Calculated properties

Q: What does DFT (r2SCAN) give for polar orthorhombic HfO₂ doped with 3.12% Sr (cation-site basis) with both compensating (1.56%) and uncompensated (1.56%) vacancies on the O sites (σ = 0, one Hf₃₁SrO₆₂ SQS supercell, coherent polarization reversal with polar/spacer layer exchange) (remark: not checked against measurements)?
A: The ΔE(reversed − initial), same dopant site occupancy is 24.9 meV per formula unit and the half of the polarisation reversal 2P_s along the c-axis is 47.8 μC cm⁻².

Task: estimate the DFT-PBEsol result for polar orthorhombic (Pca21) Hf0.5Zr0.5O2 with Sr on 6.25% of the cation sites and Nb on 12.5% of the cation sites (stress-free, one quasi-random Hf13Zr13Nb4Sr2O64 cell, uniform polarization reversal with the polar and spacer layers swapping roles) (remark: not checked against measurements).
Answer: ΔE(reversed − initial), same dopant site occupancy 5.3 meV per formula unit and half of the polarisation reversal 2P_s along the c-axis 51.4 μC cm⁻²